DFT results

| Compound | Space group | Case | Method | Remark | Result |
|---|---|---|---|---|---|
| W2ZnC | R-3m | - | PET-OMAD-S (machine-learned potential) | - | Voigt–Reuss–Hill shear modulus 64.98 GPa; isotropic Young's modulus in the Voigt–Reuss–Hill (VRH) scheme 176.9 GPa; elastic stiffness coefficient c11 295.4 GPa; elastic stiffness coefficient c12 145.4 GPa; elastic stiffness coefficient c13 170.7 GPa; elastic stiffness coefficient c33 358.9 GPa |
| Pb4Mg2Se5Te | P-3m1 | - | DFT (PBEsol) | - | Voigt–Reuss–Hill shear modulus 29.31 GPa; isotropic Young's modulus in the Voigt–Reuss–Hill (VRH) scheme 74.58 GPa; elastic stiffness coefficient c11 88.14 GPa; elastic stiffness coefficient c12 32.73 GPa; elastic stiffness coefficient c13 41.22 GPa |
| CaTiN2O8 | P-3 | - | MACE-MPA-0 (machine-learned potential) | - | Voigt–Reuss–Hill shear modulus 30.58 GPa; isotropic Young's modulus in the Voigt–Reuss–Hill (VRH) scheme 80.38 GPa; elastic stiffness coefficient c11 137.8 GPa; elastic stiffness coefficient c12 36.26 GPa; elastic stiffness coefficient c13 48.43 GPa; elastic stiffness coefficient c33 108.5 GPa |
| RaSr2Hg6As6 | P-31m | - | PET-MAD-S 1.6 (machine-learned potential) | - | Voigt–Reuss–Hill shear modulus 17.18 GPa; isotropic Young's modulus in the Voigt–Reuss–Hill (VRH) scheme 45.75 GPa; elastic stiffness coefficient c11 87.44 GPa; elastic stiffness coefficient c12 31.17 GPa; elastic stiffness coefficient c13 29.33 GPa; elastic stiffness coefficient c33 59.84 GPa |
| LuFe2CoC | P4/mmm | - | DFT (PBEsol) | doubtful: the cell is unstable against strain in DFT | Voigt–Reuss–Hill shear modulus 100.2 GPa; isotropic Young's modulus in the Voigt–Reuss–Hill (VRH) scheme 259.3 GPa; elastic stiffness coefficient c11 400.7 GPa; elastic stiffness coefficient c12 137.5 GPa; elastic stiffness coefficient c13 120.7 GPa; elastic stiffness coefficient c33 336.0 GPa |
| Ti2W3Ni | C2 | - | EAM (force field) | doubtful: the cell is unstable against strain in DFT | Voigt–Reuss–Hill shear modulus 33.58 GPa; isotropic Young's modulus in the Voigt–Reuss–Hill (VRH) scheme 94.44 GPa; Poisson's ratio (Voigt–Reuss–Hill average) 0.406; polycrystalline P-wave velocity 4.173 km s⁻¹; polycrystalline transverse sound velocity 1.660 km s⁻¹; θD from the mean sound velocity 222.1 K |
| TeAsI | P21/m | - | rev-vdW-DF2 | - | Voigt–Reuss–Hill shear modulus 10.78 GPa; isotropic Young's modulus in the Voigt–Reuss–Hill (VRH) scheme 27.57 GPa; E − E(P3m1) 3.02 meV/atom; Poisson's ratio (Voigt–Reuss–Hill average) 0.278; hole conductivity effective mass (directional harmonic mean) 0.494 m_0 |
| Sr2CdH6 | P-3m1 | fixed Sr2MgH6 cell | SevenNet-0 (machine-learned potential) | - | Voigt–Reuss–Hill shear modulus 22.18 GPa; isotropic Young's modulus in the Voigt–Reuss–Hill (VRH) scheme 57.54 GPa; elastic stiffness coefficient c11 72.53 GPa; elastic stiffness coefficient c12 34.50 GPa; elastic stiffness coefficient c13 33.81 GPa; elastic stiffness coefficient c33 76.10 GPa |
| Zr2CrAu | P4/mmm | - | MACE-MPA-0 (machine-learned potential) | - | Voigt–Reuss–Hill shear modulus 30.18 GPa; isotropic Young's modulus in the Voigt–Reuss–Hill (VRH) scheme 82.57 GPa; elastic stiffness coefficient c11 160.3 GPa; elastic stiffness coefficient c12 61.95 GPa; elastic stiffness coefficient c13 93.86 GPa; elastic stiffness coefficient c33 118.3 GPa |
| AuAgGe4P4 | P2/c | - | PET-OMat-S (machine-learned potential) | - | Voigt–Reuss–Hill shear modulus 16.04 GPa; isotropic Young's modulus in the Voigt–Reuss–Hill (VRH) scheme 44.07 GPa; Poisson's ratio (Voigt–Reuss–Hill average) 0.374; polycrystalline P-wave velocity 3.678 km s⁻¹; polycrystalline transverse sound velocity 1.651 km s⁻¹; θD from the mean sound velocity 203.2 K |
| Ir7Hg | Fm-3m | - | DFT (PBEsol) | - | Voigt–Reuss–Hill shear modulus 164.4 GPa; isotropic Young's modulus in the Voigt–Reuss–Hill (VRH) scheme 424.4 GPa; elastic stiffness coefficient c11 499.1 GPa; elastic stiffness coefficient c12 257.2 GPa; elastic stiffness coefficient c44 201.9 GPa; Poisson's ratio (Voigt–Reuss–Hill average) 0.291 |
| Hf3SnSi | Cmmm | - | PET-OMat-S (machine-learned potential) | - | Voigt–Reuss–Hill shear modulus 72.59 GPa; isotropic Young's modulus in the Voigt–Reuss–Hill (VRH) scheme 181.8 GPa; Poisson's ratio (Voigt–Reuss–Hill average) 0.252; polycrystalline P-wave velocity 4.423 km s⁻¹; polycrystalline transverse sound velocity 2.546 km s⁻¹; θD from the mean sound velocity 308.9 K |